DFT results

Q: What does vdW-DF-cx give for Bi₃InSe₃Te₃ (R3m, No. 160)?
A: The conduction-band effective mass is 0.19 m_e.

Task: estimate the TASK result for AgSnI₃ (P1, No. 1).
Answer: harmonic average of the effective mass of holes over crystal directions 0.632 m_e

Task: estimate the PET-MAD-S 1.6 (machine-learned potential) result for HfPt2 (I4/mmm) (remark: without LO-TO splitting).
Answer: highest optical phonon frequency at Γ 153 cm^-1

Q: What does GGA-PBEsol give for ordered Cs₀.₅Li₀.₅I (Immm, No. 71) (remark: doubtful)?
A: The harmonic average of the effective mass of holes over crystal directions is 0.877 m_e.